[DFT-LDA] Pt2STe, sheet: lattice parameter along the a axis = 3.723 Å, thickness d from the bottommost to the topmost atom = 3.841 Å
[GGA-PBEsol] Rb2K3Ba3 (space group Pmma), neutral Ba-on-K antisite (next to 3 Ba, 7 K and 4 Rb), 32-atom cell: density of states within about 0.4 eV of the Fermi energy = 1.242 states/eV per atom
[GGA-PBEsol] TaMo4 (space group R-3m): V/N = 15.7 Å^3/atom
[GGA-PBE] Al3PAs2 (space group No. 44) (remark: doubtful): conduction-band effective mass = 0.33 m₀
[MACE-MPA-0 (machine-learned potential)] GeBiSbTe4 (space group R3m), sheet, 2 layers (remark: doubtful: it includes the strain energy of another functional's geometry): cleaving energy = 0.08 J/m2
[DFT-LDA] HfZrSSe3 (space group No. 6), two-dimensional crystal, layer number N = 1: ionization potential = 5.85 eV
[r2SCAN meta-GGA] Cs2Al2As2O7 (space group No. 44): V/N = 18.9 Å^3/atom
[r2SCAN meta-GGA] CoSb3 (space group No. 204), neutral antimony vacancy, Co-rich limit, 32-atom supercell: E_f = 2.69 eV
[DFT-LDA] CdMg3Zn2O6 (space group No. 1) (remark: doubtful: it includes the strain energy of another functional's geometry): ΔE_mix vs. R3 CdZn5O6 and R3 CdMg5O6 = -1.864 meV/atom
[GFN1-xTB (tight binding)] ordered Sn0.1875Ge0.5625Si0.25 (space group No. 156): stiffness matrix element C44 = 22.69 GPa
[GGA-PBEsol] LiCrPBr (space group P3m1): lowest q = 0 optical phonon frequency ν_opt (minus sign if imaginary) = 107.5 cm-1
[GGA-PBE] Co2HfSi2 (space group No. 139), (100)-oriented surface, 5.5 Å slab: vacuum work function = 4.54 eV
[r2SCAN meta-GGA] TaWMo2Si8 (space group Pmmm), neutral Si vacancy (next to 4 Mo, 5 Si and 1 Ta), 24-atom cell: mean outward displacement of first-shell atoms from the defect site = 0.010 Å, maximum host-atom displacement = 0.119 Å
[PBE+D3(BJ)] ordered Ge1.5Si1.5N4 (space group No. 44), substitutional indium on the germanium site (4-fold site), 1/6 substitution (remark: doubtful: it includes the strain energy of another functional's geometry): energy of substitution = 2.79 eV
[optB88-vdW] RuPt (space group No. 31): computed band gap Eg = 0.00 eV
[GGA-PBEsol] chalcopyrite CuGaSe2 (space group No. 122): ΔEf = -0.46 eV/atom; vs experiment: formation enthalpy -316.6 kJ/mol
[HSE06 hybrid DFT] KCaCO3F, slab cut parallel to the (11-20) plane, approximately 8 Å thick: computed minimum direct band gap = 5.481 eV
[rev-vdW-DF2] matlockite-type PbFI, two-dimensional crystal, layer number N = 1: EA = 4.42 eV
[DFT-LDA] MgYGa (space group P-62m), (10-10) surface, 12.3 Å film: surface energy γ = 1.52 J/m2
[PBE+D3(BJ)] WSSe (space group No. 164): V/N = 18.6 Å^3/atom
[Stillinger-Weber (force field)] Zn3STe2 (space group No. 8), (010)-oriented surface, 12.6 Å slab: surface energy γ = 0.83 J/m2
[GGA-PBE] ordered W0.5Mo0.5 (space group No. 65), (100)-oriented surface, 9.4 Å slab: vacuum work function = 4.03 eV
[GGA-PBEsol] LiSbTe2 (space group No. 164), (11-20)-oriented surface, 4.3 Å slab: EA = 3.67 eV
[DFT-LDA] δ′-Ti2N (space group I41/amd), (001) surface, 11.0 Å film: vacuum work function = 3.40 eV